tetragonal KNaO5SmTa (P4/nmm) / DFT (r2SCAN) / maximum local spin moment: 4.889 μ_B
triclinic FeS6Se9Zn14 (P1) / TASK / maximum local spin moment: 3.577 μ_B